First-principles data

compound	system	method	remark	result
α-cristobalite SiO2(101) slab with 4.9 single Si–OH groups per square nanometer of surface	reaction O-SiH2I* + NH2 → O-SiHI* + NH3 (hydrogen abstraction by a radical; following O-H* + SiH2I2 → O-SiH2I* + HI; the grafted Si is bonded to one O of the surface), 1.63 nm² cell	transition-state theory on HSE06-D3(BJ)//r2SCAN+rVV10	not checked against measurements; depends by tenths of an eV on whether the radical is hydrogen-bonded; depends on whether the radical takes a hydrogen bond	log10(k/s⁻¹) from the adsorbed state at 100 °C 10.6; log10(k/s⁻¹) from the adsorbed state at 200 °C 10.8; log10(k/s⁻¹) from the adsorbed state at 300 °C 11.0; log10(k/s⁻¹) from the adsorbed state at 400 °C 11.1
Si(111) with hydrogen termination	reaction Si2H6(g) + H* → Si2H5* + H2(g) (exchange with a surface group; the molecule's Si atom gives one of its own H atoms to the leaving group, and takes the surface's) at a surface Si atom, 1.15 nm² cell	transition-state theory on HSE06-D3(BJ)//r2SCAN+rVV10	not checked against measurements	log10(k/s⁻¹) from the adsorbed state at 800 °C 4.0
chlorinated α-Al2O3(0001), with 5.1 terminal Cl and 5.1 bridging OH per nm²	etch step *AlCl + *OH + HF(g) + HF(g) → *AlCl-F + HF(g) + H2O(g) (HF turning OH into H2O, with a second HF as the proton's relay), 1.37 nm² cell	transition-state theory on rev-vdW-DF2//r2SCAN+rVV10	not checked against measurements	log10(k/s⁻¹) for barrier crossing from the adsorbed state at 25 °C -7.6; log10(k/s⁻¹) for barrier crossing from the adsorbed state at 250 °C 0.8; log10(k/s⁻¹) for barrier crossing from the adsorbed state at 600 °C 5.1
clean amorphous HfO2 surface	reaction HfCl4 → HfCl3* + Cl* (dissociative adsorption), 1.19 nm² cell	transition-state theory on RPBE//r2SCAN+rVV10	r2SCAN+rVV10 missed its lab check on barriers; a lower path may exist; one patch of a glass that a learned potential made	log10(k/s⁻¹) from the adsorbed state at 100 °C 3.3; log10(k/s⁻¹) from the adsorbed state at 200 °C 5.2; log10(k/s⁻¹) from the adsorbed state at 300 °C 6.5; log10(k/s⁻¹) from the adsorbed state at 400 °C 7.4
Si0.5Ge0.5(100)-(2×1), with one Cl on each dimer atom	etch step (*Si)GeCl3 → *SiCl + GeCl2(g) (GeCl2 leaving; once the site has reacted with 2 HCl), at the Ge that starts bonded to Cl at 2.15, Cl at 2.16, Cl at 2.16 and Si at 2.45 Å, whose 2.16 Å bond breaks, whose 2.45 Å bond breaks, 1.22 nm² cell	transition-state theory on RPBE//r2SCAN+rVV10	r2SCAN+rVV10 missed its lab check on barriers; includes the strain of a crowded layer; one random arrangement of the alloy	decadic logarithm of the rate coefficient in s⁻¹ for passage over the barrier at 25 °C 2.7; decadic logarithm of the rate coefficient in s⁻¹ for passage over the barrier at 250 °C 7.1; decadic logarithm of the rate coefficient in s⁻¹ for passage over the barrier at 600 °C 9.4
bilayer-stepped 4H-SiC(0001), otherwise H-saturated	reaction CH3* → CH2* + H* (decomposition of an adsorbed fragment; the group's H moves to a surface C atom that is two bonds from its site) at two neighbouring atoms of a step's edge (C-CH3 and bare C), 2.62 nm² cell	transition-state theory on ωB97M-V//r2SCAN+rVV10 with a CCSD(T) cluster correction	r2SCAN+rVV10 missed its lab check on barriers	common logarithm of the reaction rate constant over the barrier (s⁻¹) at T = 1100 °C 7.8; common logarithm of the reaction rate constant over the barrier (s⁻¹) at T = 1350 °C 8.6; common logarithm of the reaction rate constant over the barrier (s⁻¹) at T = 1600 °C 9.2
β-Si3N4(0001) with 6.0 NH2 and 6.0 NH per nm²	etch step (*N)2(*NH)Si(SH) + HF(g) + H2O(g) → (*N)2(*NH)SiF + H2O(g) + H2S(g) (HF replacing SH, with H2O as the proton's relay), 1.50 nm² cell	transition-state theory on RPBE//r2SCAN+rVV10	r2SCAN+rVV10 missed its lab check on barriers; a barrierless path may exist; a higher saddle may lie on the way; a lower adsorbed state, with the proton already passed, may exist	log10(k/s⁻¹) for barrier crossing from the adsorbed state at 25 °C -19.7; log10(k/s⁻¹) for barrier crossing from the adsorbed state at 250 °C -5.9; log10(k/s⁻¹) for barrier crossing from the adsorbed state at 600 °C 1.5
clean Si(001)-(2×1) under +3.0% biaxial strain	reaction P (second layer) + Si (top layer) → P (top layer) + Si (second layer) (direct exchange between the top two layers; the two bonded atoms swap places directly, with no adatom or vacancy to help), 2.51 nm² cell	transition-state theory on r2SCAN+rVV10	not checked against measurements; a bare dimer is flat rather than buckled in some state; on this stretched face a flat dimer may be lower	common logarithm of the reaction rate constant over the barrier (s⁻¹) at T = 400 °C 3.8; common logarithm of the reaction rate constant over the barrier (s⁻¹) at T = 600 °C 5.9; common logarithm of the reaction rate constant over the barrier (s⁻¹) at T = 800 °C 7.2; common logarithm of the reaction rate constant over the barrier (s⁻¹) at T = 1000 °C 8.0